Calculated properties

BaAu2P4 [Fddd, no. 70] by AM05 (remark: doubtful: it includes the strain energy of another functional's geometry) -> formation energy from the elements -0.48 eV/atom
Nb6MoW2Pt3 [Immm, no. 71] by DFT-PBEsol -> formation energy from the elements -0.18 eV/atom
GaAlBNAs2 [Cm, no. 8] by PET-MAD-S 1.6 (machine-learned potential) -> formation energy from the elements -0.22 eV/atom
NbPdSi [P-62m, no. 189] by DFT-r2SCAN -> formation energy from the elements -0.65 eV/atom
BaRhAsO6 [P312, no. 149] by DFT (LDA) -> formation energy from the elements -1.74 eV/atom
In2GaAlAsSb3 [Cm, no. 8] by DFT-PBEsol -> formation energy from the elements -0.13 eV/atom
Ti4AlAsN2 [P-6m2, no. 187] by DFT-r2SCAN -> formation energy from the elements -1.34 eV/atom
GaAlSe3 [R32, no. 155] by DFT-PBEsol -> formation energy from the elements -0.61 eV/atom
ferroelectric LiNbO3 [R3c, no. 161] by TM (remark: doubtful: the cell isn't fully relaxed) -> formation energy from the elements -2.66 eV/atom [lab value: formation enthalpy = -1365.2 kJ/mol (hexagonal, 298 K)]
Mg3GaO [Pm-3m, no. 221] by AM05 -> formation energy from the elements -0.96 eV/atom
SrPdCuGe2 [I-4m2] by DFT-HSE06 -> formation energy from the elements -0.57 eV/atom
GaBiSe4 [Cmmm, no. 65] by PBEsol+D3(BJ) -> formation energy from the elements 0.02 eV/atom
LaNbSe4 [C2/c] by AM05 (remark: doubtful: it includes the strain energy of another functional's geometry) -> formation energy from the elements -1.14 eV/atom
MgZnIn2F6 [Fm-3m, no. 225] by LAK (remark: doubtful: it includes the strain energy of another functional's geometry) -> formation energy from the elements -2.79 eV/atom
HfPdGe [Pnma, no. 62] by DFT-PBEsol -> formation energy from the elements -0.90 eV/atom
MgZnTe2 [I-42d] by SCAN (remark: doubtful: it includes the strain energy of another functional's geometry) -> formation energy from the elements -0.72 eV/atom
CaTi2Se5 [C2, no. 5] by MACE-MPA-0 (machine-learned potential) (remark: doubtful: it relaxed to a cell whose proportions differ from the given one's by over 8%) -> formation energy from the elements -1.15 eV/atom
SnSc2Te4 [R-3m, no. 166] by r²SCAN+SOC (remark: doubtful: it includes the strain energy of another functional's geometry) -> formation energy from the elements -1.03 eV/atom
AuInSe2 [R-3m] by DFT-r2SCAN -> formation energy from the elements -0.42 eV/atom
ZnSnF6 [P312] by vdW-DF2 -> formation energy from the elements -2.57 eV/atom
SrLaInSn [F-43m, no. 216] by DFT-HSE06 -> formation energy from the elements -0.58 eV/atom
RbLi7O4 [P-43m] by MACE-MPA-0 (machine-learned potential) -> formation energy from the elements -1.52 eV/atom
CaO2 [Cmcm, no. 63] by PBEsol+D3 -> formation energy from the elements -2.18 eV/atom [lab value: CaO2 (CaC2 type, I4/mmm): formation enthalpy = -2.277 eV/atom (298 K)]
Li2AuH5 [I4mm, no. 107] by DFT-r2SCAN -> formation energy from the elements -0.15 eV/atom
BiSbSe3 [Pmn21, no. 31] by r²SCAN+rVV10 -> formation energy from the elements -0.35 eV/atom
hexacelsian (BaAl2Si2O8) [P-3, no. 147] by AM05 -> formation energy from the elements -2.92 eV/atom [lab value: BaAl2Si2O8 (phase not stated): formation enthalpy = -4222.1 kJ/mol (298 K)]
TaMoRuPt [Pmmm, no. 47] by BEEF-vdW -> formation energy from the elements -0.33 eV/atom
CuAg8 [I4/mmm, no. 139] by MACE-MPA-0 (machine-learned potential) -> formation energy from the elements 0.04 eV/atom
Ba3InO [Pm-3m, no. 221] by DFT-r2SCAN -> formation energy from the elements -1.42 eV/atom
RbNaMg2P2 [P4mm, no. 99] by LDA+SOC -> formation energy from the elements -0.64 eV/atom
Ba2Hg3Ga [Pmm2, no. 25] by optB88-vdW (remark: doubtful: it includes the strain energy of another functional's geometry) -> formation energy from the elements -0.52 eV/atom
Ta2TiB6 [P6/mmm, no. 191] by mBEEF -> formation energy from the elements -0.77 eV/atom